Simulation summary

HSE06 predicts that Ba₂B₃S₆Br (space group P1̄, #2) has a magnetic moment of 0.00 Bohr magnetons per atom.